First-principles data

## gaseous MoSF⁻, quintet, anion of: fluorosulfidomolybdenum
ωB97X-D3(BJ) results
remark: a ground state's spin is unsure
Hirshfeld atomic charge of Mo: 0.09 e
Hirshfeld atomic charge of S: -0.68 e
Hirshfeld atomic charge of F: -0.41 e
Hirshfeld spin population ρ_spin(Mo): 3.79
Hirshfeld spin population ρ_spin(S): 0.12
Hirshfeld spin population ρ_spin(F): 0.09

## SiO2 on the polar faces of 4H-SiC, O atom (bonded to 2 Si at 1.62 to 1.63 Å with an angle of 147°; 3.2 Å from the defect's centre; 3.8 Å into the amorphous SiO2 from the interface at the Si face (0001) of 4H-SiC) at a Si dangling bond (backed by three O) (charge 0; spin moment 1 μB; 4.6 Å into the amorphous SiO2 from the interface at the Si face (0001) of 4H-SiC) in a stack
HSE06 ΔSCF results
remark: atoms' shifts narrowly missed their lab check; one small model of the interface; the mean of any spin-split line
ΔE_B(O 1s) relative to the same atom in the defect-free system: -0.01 eV

## bare (110) face of molybdenum, reaction MoCl5 → MoCl4* + Cl* at a full inhibitor layer of 1-hexyne (bound by BuCCH → C6H9* + ½ H2; 5.9 per nm²), less one molecule per cell,, 1.54 nm² slab cell, gas phase at 10 Pa
transition-state theory on optB88-vdW//r2SCAN+rVV10 results
remark: not checked against measurements; from a constrained structure, not a true saddle; other bonds change too; the adsorbed precursor is ionized, so this holds only at about one per cell; the inhibitors move aside, over an unknown barrier; the product can fall back, so it assumes a further step that takes 1 s; the rate leaves out the wait in a deeper state, so may be far too fast; the top may be a constrained point on the way into the layer; with estimated vibrations
log10 of the net rate per site in s⁻¹ at 250 °C, ignoring competing reactions: 1.8
log10 of the net rate per site in s⁻¹ at 400 °C, ignoring competing reactions: -1.8
log10 of the net rate per site in s⁻¹ at 550 °C, ignoring competing reactions: -4.0

## single antimony adatom on suspended monolayer MoTe2 (1H polytype) without defects, adatom binding site, substrate supercell of 63 atoms
HSE06+rVV10 on r2SCAN+rVV10 geometries results
top filled electronic level, measured from the vacuum level on the side where the atom sits: -4.78 eV
ε_LUMO relative to E_vac on the atom's side: -3.99 eV

## surface reaction CCHCHO* + O* ⟶ CCHCO* + OH* on the Ir(111) slab
r2SCAN+rVV10//rev-vdW-DF2 results
remark: not checked against measurements
energy of reaction with all species adsorbed separately: 0.23 eV

## first transition state for Zr–O bond cleavage in Zr(OH)3-OZr(OH)3 (ZrO2 cluster model) by H3PO4 in water, 3 further explicit waters, etchant at 1 mol/L, a path on which the metal first binds the new group; at this point: Zr-O forms
ωB97M-V/SMD//B3LYP-D4 results
Zr(central)–O(leaving) Wiberg index: 0.85
q_IAO(central Zr): 1.79 e
IAO charge on the leaving O: -0.81 e
WBI of the forming Zr–O bond: 0.07

## intermetallic NiAl (Pm-3m), Pd on the Al site
DFT-PBEsol results
remark: not checked against measurements
ΔE_f relative to the most stable Pd site (Ni-rich limit set by E_f = 0 for a native defect): 0.00 eV
ΔE_f relative to the most stable Pd site (Al-rich limit set by E_f = 0 for a native defect): 1.90 eV
E_f − E_f,min for Pd sites at mid-range chemical potentials: 0.90 eV

## WSi2 (tungsten silicide) (I4/mmm), C11b structure, under hydrostatic tensile stress
DFT-r2SCAN results
strain energy at 0.8% mean linear strain: 5.5 meV atom⁻¹
strain energy at 2% mean linear strain: 32.8 meV atom⁻¹
strain energy at 4% mean linear strain: 122.8 meV atom⁻¹
strain energy at 6% mean linear strain: 258.4 meV atom⁻¹
strain energy at 8% mean linear strain: 429.6 meV atom⁻¹